First-principles data

Crystal & Symmetry & System & Method & Result & observed \\
\hline
Pb2ZrTiO6 & P4mm & uniaxial strain ε = -2% along [110] & PBEsol & lattice parameter along the a axis 3.954 angstrom; cell parameter along the c axis 8.571 angstrom; theoretical density 8.052 g cm⁻³; average nearest-neighbor distance 2.057 angstrom; min. Ti–1NN distance 1.770 angstrom; maximum first-shell Ti–neighbour separation r_max 1.770 angstrom & - \\
CaTi4P6O24 & R-3 & +1.5% uniaxial strain along [0001] & PBEsol & lattice parameter along the a axis 8.407 angstrom; cell parameter along the c axis 22.25 angstrom; theoretical density 2.931 g cm⁻³; average nearest-neighbor distance 1.604 angstrom; min. Ca–1NN distance 2.438 angstrom; maximum first-shell Ca–neighbour separation r_max 2.438 angstrom & unstrained CaTi4P6O24 (NaSiCON type, R-3): a = 8.375, c = 22.061 Å \\
NiO & R-3m & +3% biaxial strain in the (11-20) plane & PBEsol & lattice parameter along the a axis 2.967 angstrom; cell parameter along the c axis 7.303 angstrom; theoretical density 6.899 g cm⁻³; average nearest-neighbor distance 2.060 angstrom; min. Ni–1NN distance 2.060 angstrom; maximum first-shell Ni–neighbour separation r_max 2.122 angstrom & unstrained NiO (NaCl type, rhombohedrally distorted, R-3m): a = 4.18 Å; unstrained NiO (trigonal, R-3m): density 6.79 g/cm³ (296 K, X-ray density) \\
ScSb3Se2Te4 & - & sheet & PBE & lattice parameter along the a axis 4.162 angstrom; unit-cell parameter b 7.353 angstrom; average nearest-neighbor distance 2.843 angstrom; thickness d from the bottommost to the topmost atom 7.089 angstrom; min. Te–1NN distance 2.857 angstrom; maximum first-shell Te–neighbour separation r_max 3.138 angstrom & - \\
ordered Sn0.25Ge0.5625Si0.1875 & P3m1 & - & r²SCAN & lattice parameter along the a axis 4.135 angstrom; cell parameter along the c axis 27.19 angstrom; theoretical density 5.003 g cm⁻³; average nearest-neighbor distance 2.486 angstrom & - \\
Y2MoN2O2 & P-6m2 & P = 2.5 GPa & PBE & lattice parameter along the a axis 3.371 angstrom; cell parameter along the c axis 9.667 angstrom; theoretical density 5.826 g cm⁻³; average nearest-neighbor distance 2.166 angstrom & - \\
SnSi2O6 & C2 & uniaxial strain ε = -1% along [001] & PBEsol & lattice parameter along the a axis 9.253 angstrom; unit-cell parameter b 4.867 angstrom; cell parameter along the c axis 5.630 angstrom; theoretical density 3.549 g cm⁻³; average nearest-neighbor distance 1.662 angstrom; min. Si–1NN distance 1.622 angstrom & - \\
HfMoC2O8 & I-4m2 & P = 1.5 GPa & PBEsol & lattice parameter along the a axis 6.380 angstrom; cell parameter along the c axis 5.332 angstrom; theoretical density 6.526 g cm⁻³; average nearest-neighbor distance 1.508 angstrom; Mo-site bond length averaged over the 8 nearest neighbours 2.109 angstrom & - \\